First-principles data

Compound, Symmetry, System, Functional, Result
tetragonal As2Li2MgNi, #122, -, r2SCAN+rVV10, B0 55 GPa
triclinic As4Ni3OsSe4(100) surface, #1, without spin polarization, DFT-r2SCAN, surface formation energy 0.5 J/m²